Computed values

compound & space group & case & theory & result \\
\hline
lanthanum oxychloride & P4/nmm, No. 129 & at 1.5 GPa & PET-MAD-S 1.6 (machine-learned potential) & κ$_{l}$,avg (300 K) 6.952 W/mK; lattice thermal conductivity κ$_{⊥}$ (normal to c) at 300 K 9.126 W/mK; c-axis lattice thermal conductivity at 300 K 2.602 W/mK; average lattice thermal conductivity of the isotopically pure crystal at 300 K 7.035 W/mK \\
O3-ScNaO$_{2}$ & - & +1% biaxial strain in the (0001) plane & PBE & calculated bandgap 4.1 eV \\